Calculated properties

formula & space group & system & functional & remark & isotropic hyperfine parameter a for ²⁷Al [MHz] & ²⁷Al dipolar hyperfine coupling b (A$_{∥}$ = a$_{iso}$ + 2b) [MHz] \\
\hline
wurtzite aluminium nitride & P6$_{3}$mc, no. 186 & Si-C pair ($\mathrm{Si_{Al}}$–$\mathrm{C_{N}}$), charge +1, spin 1/2, about Cs symmetry, nucleus: Al with 3 N at 1.86 to 1.87 Å and 1 C at 2.11 Å, 2.11 Å from the atom with the most spin & PBEsol on HSE06 geometries & the isotropic part lacks core polarization & 16.8 & 12.8 \\